{"formula": "hafnium vanadium molybdenum nitride (HfVMo2N4)", "sg": "P3m1", "xc": "DFT (r2SCAN)", "remark": "doubtful: the average over energy may be far from the value at the Fermi level itself, and can even change the other way", "density of states within about 0.2 eV of the Fermi level [states/eV per atom]": 0.444}
{"formula": "Ga4SbBi3", "sg": "P-43m", "xc": "hybrid DFT (HSE06)", "density of states within about 0.2 eV of the Fermi level [states/eV per atom]": 0.015}